crystal, space group, method, result
triclinic La-Mg-Ir compound La3MgIr, "P-1, triclinic", r2SCAN meta-GGA, number of electrons in occupied 5d states per La atom 2.3; band center ε_5d − EF of occupied La states -1.67 eV; number of electrons in occupied 4f states per La atom 0.2; band center ε_4f − EF of occupied La states -1.81 eV; number of electrons in occupied 5d states per Ir atom 7.9; band center ε_5d − EF of occupied Ir states -2.86 eV
tetragonal Y-V-Ru compound YVRu2, "P4/mmm, tetragonal", r2SCAN meta-GGA, number of electrons in occupied 4d states per Y atom 2.2; band center ε_4d − EF of occupied Y states -2.33 eV; number of electrons in occupied 3d states per V atom 3.7; band center ε_3d − EF of occupied V states -2.73 eV; number of electrons in occupied 4d states per Ru atom 7.4; band center ε_4d − EF of occupied Ru states -2.66 eV
orthorhombic AuPClF3, "Pnma, orthorhombic", r²SCAN+rVV10, number of electrons in occupied 2p states per F atom 5.1; band center ε_2p − E_VBM of occupied F states -6.88 eV
rhombohedral magnesium cobalt phosphide Mg2Co3P, "R-3m, rhombohedral", r2SCAN meta-GGA, number of electrons in occupied 3d states per Co atom 8.0; band center ε_3d − EF of occupied Co states -1.90 eV; number of electrons in occupied 3p states per P atom 4.0; band center ε_3p − EF of occupied P states -5.30 eV
La3AsS6, Cmc21, r²SCAN+rVV10, number of electrons in occupied 3p states per S atom 4.7; band center ε_3p − E_VBM of occupied S states -2.04 eV
orthorhombic yttrium scandium antimonide Y3ScSb2, "Immm, orthorhombic", r²SCAN+rVV10, number of electrons in occupied 5p states per Sb atom 3.8; band center ε_5p − EF of occupied Sb states -3.25 eV
monoclinic HgMnIO6, "C2, monoclinic", r2SCAN meta-GGA, number of electrons in occupied 2p states per O atom 4.9; band center ε_2p − EF of occupied O states -4.31 eV
Ba4Pd2Bi5, P2/m, r²SCAN+rVV10, number of electrons in occupied 5p states per Ba atom 6.0; band center ε_5p − EF of occupied Ba states -13.88 eV; number of electrons in occupied 4d states per Pd atom 9.6; band center ε_4d − EF of occupied Pd states -2.58 eV; number of electrons in occupied 6s states per Bi atom 1.8; band center ε_6s − EF of occupied Bi states -10.63 eV
monoclinic Mg-Ag compound Mg5Ag, "Cm, monoclinic", r2SCAN meta-GGA, number of electrons in occupied 4d states per Ag atom 9.9; band center ε_4d − EF of occupied Ag states -5.31 eV
monoclinic Pt-Cu-Zn compound PtCuZn3, "C2/c, monoclinic", r2SCAN meta-GGA, number of electrons in occupied 5d states per Pt atom 9.4; band center ε_5d − EF of occupied Pt states -3.67 eV; number of electrons in occupied 3d states per Cu atom 9.8; band center ε_3d − EF of occupied Cu states -3.24 eV; number of electrons in occupied 3d states per Zn atom 10; band center ε_3d − EF of occupied Zn states -7.76 eV
monoclinic ordered ZrGe0.5Si0.5, "P21/m, monoclinic", r2SCAN meta-GGA, number of electrons in occupied 3p states per Si atom 2.9; band center ε_3p − EF of occupied Si states -3.73 eV
orthorhombic Ba-Rh-Bi compound Ba2Rh3Bi4, "Fmmm, orthorhombic", r²SCAN+rVV10, number of electrons in occupied 5p states per Ba atom 6.0; band center ε_5p − EF of occupied Ba states -13.98 eV; number of electrons in occupied 4d states per Rh atom 8.5; band center ε_4d − EF of occupied Rh states -2.31 eV; number of electrons in occupied 6s states per Bi atom 1.8; band center ε_6s − EF of occupied Bi states -11.15 eV
monoclinic palladium copper germanide Pd8Cu2Ge, "C2/m, monoclinic", r2SCAN meta-GGA, number of electrons in occupied 4d states per Pd atom 9.4; band center ε_4d − EF of occupied Pd states -2.61 eV; number of electrons in occupied 3d states per Cu atom 9.8; band center ε_3d − EF of occupied Cu states -1.99 eV; number of electrons in occupied 4s states per Ge atom 1.4; band center ε_4s − EF of occupied Ge states -9.20 eV
C14 NdOs2, -, r2SCAN meta-GGA, number of electrons in occupied 5d states per Nd atom 2.3; band center ε_5d − EF of occupied Nd states -2.69 eV; number of electrons in occupied 5d states per Os atom 6.9; band center ε_5d − EF of occupied Os states -2.77 eV
Sc8Ge3PS4, R-3m, r2SCAN meta-GGA, number of electrons in occupied 3p states per P atom 4.1; band center ε_3p − EF of occupied P states -3.20 eV; number of electrons in occupied 3p states per S atom 4.8; band center ε_3p − EF of occupied S states -4.90 eV
triclinic C13H13FN2OS, "P-1, triclinic", r²SCAN+rVV10, number of electrons in occupied 2p states per N atom 3.5; band center ε_2p − E_VBM of occupied N states -5.91 eV; number of electrons in occupied 3p states per S atom 4.4; band center ε_3p − E_VBM of occupied S states -1.26 eV; number of electrons in occupied 2p states per F atom 5.2; band center ε_2p − E_VBM of occupied F states -6.14 eV
orthorhombic zinc hydroxyfluoride, "Pnma, orthorhombic", r2SCAN meta-GGA, number of electrons in occupied 2p states per F atom 5.8; band center ε_2p − E_VBM of occupied F states -3.88 eV
monoclinic Zr-Cr compound Zr6Cr7, "C2/m, monoclinic", r2SCAN meta-GGA, number of electrons in occupied 4d states per Zr atom 3.1; band center ε_4d − EF of occupied Zr states -1.48 eV; number of electrons in occupied 3d states per Cr atom 5.0; band center ε_3d − EF of occupied Cr states -1.90 eV
Tl2Pt2O7 pyrochlore, -, r2SCAN meta-GGA, number of electrons in occupied 6s states per Tl atom 0.9; band center ε_6s − E_VBM of occupied Tl states -5.50 eV; number of electrons in occupied 6p states per Tl atom 0.7; band center ε_6p − E_VBM of occupied Tl states -3.71 eV; number of electrons in occupied 5d states per Pt atom 7.6; band center ε_5d − E_VBM of occupied Pt states -3.77 eV
tetragonal Hf-Nb-Mo compound HfNb3Mo2, "P4/mmm, tetragonal", r2SCAN meta-GGA, number of electrons in occupied 5d states per Hf atom 3.0; band center ε_5d − EF of occupied Hf states -1.52 eV; number of electrons in occupied 4d states per Nb atom 4.2; band center ε_4d − EF of occupied Nb states -1.92 eV; number of electrons in occupied 4d states per Mo atom 5.3; band center ε_4d − EF of occupied Mo states -1.98 eV
trigonal Sr3Fe2GeO9, "P-3m1, trigonal", r²SCAN+U, number of electrons in occupied 3d states per Fe atom 5.6; band center ε_3d − EF of occupied Fe states -5.85 eV; number of electrons in occupied 4s states per Ge atom 0.5; band center ε_4s − EF of occupied Ge states -8.08 eV; number of electrons in occupied 4p states per Ge atom 0.9; band center ε_4p − EF of occupied Ge states -4.90 eV
hexagonal Ba-Ca-Sn compound BaCaSn, "P-62m, hexagonal", r2SCAN meta-GGA, number of electrons in occupied 5p states per Ba atom 6.0; band center ε_5p − EF of occupied Ba states -14.19 eV; number of electrons in occupied 5s states per Sn atom 1.7; band center ε_5s − EF of occupied Sn states -6.74 eV; number of electrons in occupied 5p states per Sn atom 4.5; band center ε_5p − EF of occupied Sn states -1.32 eV
Mg6AuIn, P4/mmm, r2SCAN meta-GGA, number of electrons in occupied 5d states per Au atom 9.8; band center ε_5d − EF of occupied Au states -5.10 eV; number of electrons in occupied 5s states per In atom 1.7; band center ε_5s − EF of occupied In states -5.66 eV; number of electrons in occupied 5p states per In atom 3.7; band center ε_5p − EF of occupied In states -2.54 eV
orthorhombic strontium palladium arsenide Sr4Pd5As5, "Cmcm, orthorhombic", r2SCAN meta-GGA, number of electrons in occupied 4d states per Pd atom 9.4; band center ε_4d − EF of occupied Pd states -2.97 eV; number of electrons in occupied 4s states per As atom 1.7; band center ε_4s − EF of occupied As states -11.16 eV; number of electrons in occupied 4p states per As atom 4.0; band center ε_4p − EF of occupied As states -3.07 eV